First-principles data

## baddeleyite-type hafnia, osmium substituting for hafnium, charge 0, spin 1, about C1 symmetry, nucleus: O with 1 Os at 1.94 Å and 2 Hf at 2.06 to 2.17 Å, 1.94 Å from the atom with the most spin
HSE results
isotropic ¹⁷O hyperfine coupling a: -3.79 MHz
axial ¹⁷O hyperfine coupling b (A∥ = a + 2b): -5.27 MHz
quadrupole coupling eQVzz/h of ¹⁷O: -4.14 MHz
field-gradient asymmetry η: 0.41
net spin on the atom (in its Voronoi cell): 0.112 electrons
net s spin on the atom (in its PAW sphere): 0.001 electrons